DFT results

[r²SCAN] BaLa₂TeO₇ (No. 14): hole effective mass along the b axis = 5.2 m₀, hole effective mass mh* at 7° from the (001) normal = 5.3 m₀, mh* (7° from a) = 6.9 m₀
[r2SCAN+SOC] C₁₈H₁₄BrN (No. 1): spin splitting ΔEVB = 1 meV, conduction-electron spin splitting = 1 meV
[r²SCAN] WFeSn (F-43m): linear pressure coefficient of Eg = 0.9 meV/GPa, theoretical change in band gap per unit volumetric strain = -0.18 eV, theoretical rate of change of the minimum vertical gap with the natural logarithm of volume = -1.99 eV, K = 203 GPa
[r²SCAN] Sr2Rh3Ir (R-3m): 4d orbital population per Rh atom (occupied states) = 8.5, Rh 4d-band center vs. EF (occupied states) = -1.99 eV, 5d orbital population per Ir atom (occupied states) = 8.1, Ir 5d-band center vs. EF (occupied states) = -2.33 eV